Formula  Symmetry  expt.  Method  Remark  Formation energy from the elements [eV per atom]
HfGeTi2O8  Pmm2  -  r²SCAN  doubtful: it includes the strain energy of another functional's geometry  -2.89
AuCdVF6  #163  -  PBE+U  -  -2.30
PbTi2ZrO6  #123  -  GGA-PBEsol  -  -2.42
TiTaNbC3  P3m1  -  GGA-PBE  doubtful: it includes the strain energy of another functional's geometry  -0.74
WMoS4  #164  -  vdW-DF2  -  -1.06
LuCoAl  #38  -  GGA-PBE  -  -0.42
K2Mn3O4  #15  -  PBE+U  -  -1.82
GeSb2Se2Te2  #44  -  DFT-LDA  -  -0.07
ZrSi3C4  Pmm2  -  vdW-DF  doubtful: it includes the strain energy of another functional's geometry  0.51
BaSrZr2O6  Cmmm  -  vdW-DF-cx  doubtful: it includes the strain energy of another functional's geometry  -3.60
LiBaScTeO6  #216  -  SevenNet-l3i5 (machine-learned potential)  -  -1.88
CaPbO3  #140  -  LAK  -  -1.88
NaLaTi2O6  #38  -  SevenNet-0+D3(BJ) (machine-learned potential)  -  -3.15
CaSc2ZrO6  #155  -  BLYP  doubtful: it includes the strain energy of another functional's geometry  -3.48
double perovskite Ba2YNbO6  -  -  r²SCAN  -  -3.40
YInGa4Al2N8  Cm  -  PET-MAD-S 1.6 (machine-learned potential)  -  -0.89
NbP2  C2/m  -  SevenNet-0 (machine-learned potential)  doubtful: it relaxed to a cell whose proportions differ from the given one's by over 8%  -0.71
K3Li3PAs  #160  -  PET-MAD-S 1.6 (machine-learned potential)  -  -0.58
CoVSi2  #47  -  PET-OMat-S (machine-learned potential)  -  -0.34
InScZnO4  #160  -  MACE-MPA-0+D3(BJ) (machine-learned potential)  -  -2.38
Pd2AuAgZn2  #187  -  rSCAN  doubtful: it includes the strain energy of another functional's geometry  -0.28
Hf2ZrSnSe8  #121  -  GGA-PBEsol  -  -0.92
ZnSnGe2O4  Cm  -  rev-vdW-DF2  -  -1.25
Mg3GeO4  Cm  -  DFT-LDA  doubtful: it includes the strain energy of another functional's geometry  -2.31
SiC  #8  SiC (phase not stated): formation enthalpy = -66.2 kJ/mol, or -0.343 eV/atom (298 K)  RPBE  -  0.51
Ti3S2  #155  -  GGA-PBE  -  -0.95
ScGeSbTe4  #66  -  GGA-PBE  -  -0.38
In3AlAs4  #160  -  MACE-MPA-0 (machine-learned potential)  -  -0.28
Ge5Sn  #10  -  DFT-LDA  doubtful: it includes the strain energy of another functional's geometry  0.03
Ba3ZrTi2Se9  #99  -  rSCAN  doubtful: it includes the strain energy of another functional's geometry  -1.71
InGaAsSb  #119  -  r²SCAN  -  -0.28
Ir2NiSi6  Immm  -  DFT-LDA  -  -0.54